Computed values

crystal; case; theory; highest harmonic vibrational frequency [cm-1]
dication [Fe(CN)(H2O)5]²⁺ in water; "octahedral, sextet, ligand bound by 1 C; ligand, in any protonation state: cyanide"; B3LYP-D4/C-PCM with no outer waters; 3805
aqueous [Ru(CH5N)(H2O)5]³⁺; "octahedral, doublet, ligand bound by 1 amine N; ligand, in any protonation state: methylamine"; B3LYP-D4/C-PCM with no outer waters; 3786